| Formula | Symmetry | System | Functional | Result |
|---|---|---|---|---|
| wolframite InTaO4 | P2/c | (010) surface, slab: large | the study of adsorption in HSE06 (starting from r2SCAN's structures) | adsorption energy E$_{ads}$ of H$_2$O calculated with the HSE06 hybrid functional -0.90 eV; adsorption energy E$_{ads}$ of NH$_3$ calculated with the HSE06 hybrid functional -1.07 eV; HSE06 adsorption energy difference (H$_2$O minus NH$_3$) 0.17 eV |
| LiO$_2$Ta(0001) surface | No. 194 | slab: large | the study of adsorption in HSE06 (starting from r2SCAN's structures) | adsorption energy E$_{ads}$ of H$_2$O calculated with the HSE06 hybrid functional -0.80 eV; adsorption energy E$_{ads}$ of NH$_3$ calculated with the HSE06 hybrid functional -0.62 eV; HSE06 adsorption energy difference (H$_2$O minus NH$_3$) -0.17 eV |
| GdTa3O9 | P21/m | (10-2) surface | the study of adsorption in HSE06 (starting from r2SCAN+U's structures) | adsorption energy E$_{ads}$ of H$_2$O calculated with the HSE06 hybrid functional -0.85 eV; adsorption energy E$_{ads}$ of NH$_3$ calculated with the HSE06 hybrid functional -0.97 eV; HSE06 adsorption energy difference (H$_2$O minus NH$_3$) 0.12 eV |
| double perovskite Ba2NiMoO6 | Fm-3m | (111) surface | the study of adsorption in HSE06 (starting from r2SCAN's structures) | adsorption energy E$_{ads}$ of H$_2$O calculated with the HSE06 hybrid functional -0.57 eV |
| AuO$_2$Sc(10$\bar{1}$0) surface | No. 194 | - | the study of adsorption in HSE06 (starting from r2SCAN's structures) | adsorption energy E$_{ads}$ of H$_2$O calculated with the HSE06 hybrid functional -0.70 eV |
| spiroffite-type Co$_2$O$_8$Te$_3$(111) surface | - | - | the study of adsorption in HSE06 (starting from r2SCAN's structures) | adsorption energy E$_{ads}$ of H$_2$O calculated with the HSE06 hybrid functional -0.75 eV; adsorption energy E$_{ads}$ of NH$_3$ calculated with the HSE06 hybrid functional -0.84 eV; HSE06 adsorption energy difference (H$_2$O minus NH$_3$) 0.09 eV |
| MgPt3O6 | Cmmm | (021) surface | the study of adsorption in HSE06 (starting from r2SCAN's structures) | adsorption energy E$_{ads}$ of H$_2$O calculated with the HSE06 hybrid functional -1.16 eV |
| Bi$_3$Br$_4$LaO$_4$(001) surface | No. 12 | slab: large | the study of adsorption in HSE06 (starting from r2SCAN+rVV10's structures) | adsorption energy E$_{ads}$ of H$_2$O calculated with the HSE06 hybrid functional -0.36 eV |
| NiO$_6$Pt$_3$(021) surface | No. 65 | - | the study of adsorption in HSE06 (starting from r2SCAN's structures) | adsorption energy E$_{ads}$ of H$_2$O calculated with the HSE06 hybrid functional -1.15 eV |
| CeHfO$_4$(010) surface | No. 15 | - | the study of adsorption in HSE06 (starting from r2SCAN's structures) | adsorption energy E$_{ads}$ of H$_2$O calculated with the HSE06 hybrid functional -0.83 eV; adsorption energy E$_{ads}$ of NH$_3$ calculated with the HSE06 hybrid functional -0.76 eV; HSE06 adsorption energy difference (H$_2$O minus NH$_3$) -0.07 eV |
| Ba$_3$O$_8$V$_2$(0001) surface | No. 166 | - | the study of adsorption in HSE06 (starting from r2SCAN's structures) | adsorption energy E$_{ads}$ of H$_2$O calculated with the HSE06 hybrid functional -0.69 eV |
| cubic NiO(100) surface | - | slab: large | the study of adsorption in HSE06 (starting from r2SCAN's structures) | adsorption energy E$_{ads}$ of H$_2$O calculated with the HSE06 hybrid functional -0.42 eV; adsorption energy E$_{ads}$ of NH$_3$ calculated with the HSE06 hybrid functional -0.56 eV; HSE06 adsorption energy difference (H$_2$O minus NH$_3$) 0.13 eV |